amorphous SiO₂ surface with an OH density of 4.1 nm⁻², dichlorobis(cyclopentadienyl)hafnium adsorbed on a full inhibitor layer of (dimethylamino)trimethylsilane (bound by SiMe3(NMe2) + H* → SiC3H9* + C2H7N; 2.8 per nm²), 1.45 nm² cell
functional: r2SCAN+rVV10
remark: not checked against measurements; one patch of a glass that a learned potential made; the slab has a lower form
molecular E_ads, negative for exothermic adsorption: -0.63 eV